Formula	Symmetry	Case	Functional	Remark	Result
trigonal In3Al5GaN9	P31m, trigonal	dopant pair: middle	rSCAN	doubtful: it includes the strain energy of another functional's geometry	pairwise interaction energy ΔE_int (positive = repulsive) 0.011 eV
(11-20) trigonal silicon dicarbide surface	P-3m1, trigonal	4.4 Å thick	WC	-	theoretical electronic band gap 0.17 eV
tetragonal LiSrAl2InP4	P-42m, tetragonal	-	PET-OMat-S (machine-learned potential)	-	cell volume per atom 24.0 Å3/atom
(10-10) trigonal Hf2TiC3 surface	P-3m1, trigonal	5.6 Å thick	PET-MAD-S 1.6 (machine-learned potential)	-	surface energy per unit area 3.92 J m-2
(100) tetragonal BeZn4Se5 surface	I-4m2, tetragonal	4.0 Å thick	PET-OMat-S (machine-learned potential)	-	surface energy per unit area 0.24 J m-2
In2SeS	Cm	sheet, 2 layers	PBE+D3(BJ)	doubtful	ionization energy 5.89 eV
monoclinic Sn2GeN4	P2_1/m, monoclinic	-	HSE06+D3(BJ)-ATM	-	theoretical electronic band gap 1.89 eV
HfZrV2S8	-	ultrathin sheet	BLYP	-	D(E) averaged from about 0.4 eV below to about 0.4 eV above E_F 0.459 states/eV per atom; spin polarisation of the electronic states near the Fermi level 81.79 %; highest spin moment of any atom 1.042 Bohr magnetons